DFT results

Within HSE06, on the structure from r2SCAN+rVV10, of the electrons alone, at long wavelengths, Cs2LiVO4 (space group Cmc21) is found to have a refractive index in HSE06 of 1.709 and a birefringence in HSE06 of 0.017.

ZnBeLu<sub>2</sub> (space group Fm-3m) was studied in r2SCAN, where its volume equals 19.5 Å³/atom.

Within r2SCAN, ScZr2Tc (space group Fm-3m) is found to have a density of 6.81 g/cm³, an energy above competing phases of 150 meV/atom, a cohesive energy of 5.50 eV/atom and a states at Fermi level of 1.35 per eV per atom.

Within r2SCAN, K2NiF4-type rubidium tetrafluorozincate is found to have an electronic permittivity of 2.20, a lowest optical vibration at Γ of 79 cm⁻¹ and a highest vibration at Γ, with the longitudinal shift of 424 cm⁻¹.

Within r2SCAN, Al<sub>2</sub>IrLi<sub>3</sub> (space group P4/mmm) is found to have a volume of 16.1 Å³/atom.

Within r2SCAN, AlNaSiS<sub>4</sub> (space group I-4) is found to have a static dielectric constant of 7.2.

AgSr<sub>2</sub>LiSb<sub>2</sub> (space group P-6m2) was studied in HSE06, where its calculated band gap equals 0.86 eV.

LiCuAl (space group P63/mmc) was studied in r2SCAN, where its density equals 3.97 g/cm³, its energy above competing phases equals 58 meV/atom, its cohesive energy equals 3.20 eV/atom and its states at Fermi level equals 0.24 per eV per atom.

Within r2SCAN, for the best-conducting or the mean polarisation, LiTiNi2 (space group Fm-3m) (wavelength: 295, thickness: 10) (remark: above a zero of ε1 at 1.50 eV that is too damped to count) is found to have an energy of the lowest plasmon for the best-conducting or the mean polarisation of 9.66 eV.

Within r2SCAN+rVV10, MoO3·H2O (space group Cmc21) is found to have a lowest optical vibration of 37 cm⁻¹ and a highest vibration at Γ, with the longitudinal shift of 3547 cm⁻¹.

Mg2P2Se6 (space group R-3) was studied in rev-vdW-DF2, where its formation energy equals -0.60 eV/atom.

NaLiCd2Sb2 (space group P3m1) was studied in HSE06, where its calculated band gap equals 0.50 eV.